HfZr2CN2 (#12)
functional: DFT (PBEsol)
enthalpy of formation: -1.67 eV atom⁻¹

Fe5B2Si (#140), -2.4% (001) biaxial strain
functional: AM05
electronic density of states near the Fermi level (within about 0.4 eV): 0.853 states/eV per atom
degree of spin polarisation around EF: -41.36 %
highest spin magnetic moment among all atomic sites: 1.906 μ_B